Calculated properties

dimerized Ge(100) (2×1) fully covered by OH/H pairs, one per dimer, with the OH groups in line along one side of the row, Cl atom (bonded to Mo; one of 2 alike) of intact adsorbed MoO2Cl2, adsorbed at an areal density of 0.78/nm²; r2SCAN ΔSCF on r2SCAN+rVV10 geometries (remark: not checked against measurements); initial-state part of the Cl 2p3/2 shift (relative to Cl bonded to Mo in gaseous MoO2Cl2): -1.26 eV